When Ag2ZnGeSe2Te2 in No. 1 is calculated with PBEsol, the density of states within about 0.4 eV of the Fermi level is 0.384 states/eV per atom.

We ran PET-OMat-S (machine-learned potential) on Na3GaI4 in No. 139 and found that its shear modulus (Hill average) is 8.34 GPa, its Young's modulus (Hill average) is 21.26 GPa, its elastic constant C11 is 32.75 GPa, its elastic constant C12 is 6.85 GPa, its elastic constant C13 is 7.32 GPa and its elastic constant C33 is 32.91 GPa.